First-principles data

Crystal, Space group, System, Theory, Remark, Result
MgCd₂SSe₂, Immm, "neutral Mg vacancy, 30-site supercell, all Δμ = 0 relative to the elemental phases", r²SCAN+D4, doubtful: it includes the strain energy of another functional's geometry, formation energy 4.52 eV
LaSbP₂, Cm, "(010) face, 11.9 Å thin film", PBEsol+D3(BJ), -, EA 4.25 eV
Sr₂Hf₃S₈, C2/m, "substitutional P on the S site (site 2 of 3), 1 out of 16", M05-2X, -, calculated largest energy gap near the Fermi level 3.787 eV; calculated HOMO-LUMO gap 3.787 eV; M_tot per cell 1 μ_B; maximum spin magnetic moment on a single atom 0.363 μ_B
NbWTi₂O₈, Cmm2, -, PBEsol+DMFT, -, largest paramagnetic-state d-shell local moment at long times 0.159 μ_B; largest instantaneous d-shell magnetic moment 1.409 μ_B
Hf4MoGe3, I4/mcm, "(101) surface, 9.3 Å film", DFT-HSE06, -, calculated band gap 0.00 eV
Mn₄CrO₈, C2/m, "substitutional Ni on the Mn site (site 2 of 3), 1 out of 8", HSE12s, not the ground state, M_tot per cell 33 μ_B; maximum spin magnetic moment on a single atom 4.394 μ_B
Ni₄Au₂CuAgPb₈, C2/m, -, MACE-MPA-0 (machine-learned potential), -, mean atomic volume 22.2 A^3/atom
Ba₂Mg₄Sn₃Bi, P4̄m2, "neutral Sn vacancy (5-fold site), calculated in a cell of 30 atoms", DFT-PBEsol, doubtful, density of states within about 0.4 eV of the Fermi energy 0.322 states/eV per atom